DFT results

- NiSbTe3 in C2/m, monoclinic: r²SCAN+rVV10 occupation n_5s per Te atom 1.9, DOS-weighted average of E − EF over occupied Te 5s states -11.71 eV, occupation n_5p per Te atom 4.2, DOS-weighted average of E − EF over occupied Te 5p states -3.45 eV
- C7H11ClCuN2O in P-1, triclinic: r²SCAN+rVV10 mean atoms-in-molecules (AIM) charge on N -0.84 e, mean atoms-in-molecules (AIM) charge on H 0.06 e, mean atoms-in-molecules (AIM) charge on Cu 1.09 e, mean atoms-in-molecules (AIM) charge on C 0.25 e, mean atoms-in-molecules (AIM) charge on O -1.13 e, mean atoms-in-molecules (AIM) charge on Cl -0.64 e
- Y6RhTe5 in C2/m: r²SCAN+rVV10 bulk elastic modulus 54 GPa
- L21 Cu2InY: r²SCAN shortest Cu–In bond length 2.86 Å, shortest Y–Cu bond length 2.86 Å